With DD-PBE0 on HSE06 geometries, we obtain for the Si_Ge-H_i associate in diamond-cubic Ge (at the measured lattice, charge 0, spin 1/2, about C3v symmetry, nucleus: Ge with 4 Ge at 2.44 to 2.45 Å, 5.91 Å from the atom with the most spin, mean of 3 alike) (remark: this charge is never the stable one; probably depends on the cell's size; the isotropic part lacks core polarization) an a_iso(⁷³Ge) of -17.5 MHz and a ⁷³Ge dipolar hyperfine constant T (A∥ = a_iso + 2T) of -0.28 MHz. With DFT-HSE06, we obtain for the V_Ge-V_O associate in α-quartz GeO2 (P3121) (charge +1, spin 1/2, about C1 symmetry, nucleus: Ge with 4 O at 1.74 to 1.77 Å, 1.77 Å from the atom with the most spin) (remark: the isotropic part lacks core polarization) an a_iso(⁷³Ge) of 26.9 MHz and a ⁷³Ge dipolar hyperfine constant T (A∥ = a_iso + 2T) of -0.63 MHz. Calculations on Ir_Si in zinc-blende SiGe (an ordered alloy, charge 0, spin 1/2, about C3v symmetry, nucleus: Ge with 4 Si at 2.40 Å, 5.99 Å from the atom with the most spin, mean of 3 alike) with r2SCAN on HSE06 geometries (remark: the isotropic part lacks core polarization) yield an a_iso(⁷³Ge) of -9.90 MHz and a ⁷³Ge dipolar hyperfine constant T (A∥ = a_iso + 2T) of -1.39 MHz.